Calculated properties

Zr4Mo4GeSiC6 (space group P-6m2) / anisotropic Eliashberg theory in r²SCAN / anisotropic Eliashberg Tc (r2SCAN) 23.6 K
ZrTc4Ge3 (space group Im-3m) / anisotropic Eliashberg theory in r²SCAN / anisotropic Eliashberg Tc (r2SCAN) 1.1 K
LaBi2 (space group Cmce) / anisotropic Eliashberg theory in r²SCAN / anisotropic Eliashberg Tc (r2SCAN) 0.4 K
orthorhombic Ti₄ZnSi₂B₄ (space group Cmmm) / anisotropic Eliashberg theory in r²SCAN / anisotropic Eliashberg Tc (r2SCAN) 0.2 K
cubic ScZr₆NbN₈ (space group Fm3̄m) / anisotropic Eliashberg theory in r²SCAN / anisotropic Eliashberg Tc (r2SCAN) 17.4 K
hexagonal MgAl₂ (space group P6₃/mmc) / anisotropic Eliashberg theory in r²SCAN / anisotropic Eliashberg Tc (r2SCAN) 0.3 K
cubic Ni₂AlSi (space group Fm3̄m) / anisotropic Eliashberg theory in r²SCAN / anisotropic Eliashberg Tc (r2SCAN) 0.5 K
rhombohedral Zr₆TiN₆H₂ (space group R3̄m) / anisotropic Eliashberg theory in r²SCAN / anisotropic Eliashberg Tc (r2SCAN) 0.1 K
rhombohedral Nb₃As₂Te₂ (space group R3m) / anisotropic Eliashberg theory in r²SCAN / anisotropic Eliashberg Tc (r2SCAN) 3.1 K
trigonal Li₃CaB₆C₆ (space group P3̄1m) / anisotropic Eliashberg theory in r²SCAN / anisotropic Eliashberg Tc (r2SCAN) 51.0 K
orthorhombic TaNb₆Al (space group Pmm2) / anisotropic Eliashberg theory in r²SCAN / anisotropic Eliashberg Tc (r2SCAN) 4.5 K
ScNbC2 (space group R-3m) / anisotropic Eliashberg theory in r²SCAN / anisotropic Eliashberg Tc (r2SCAN) 0.0 K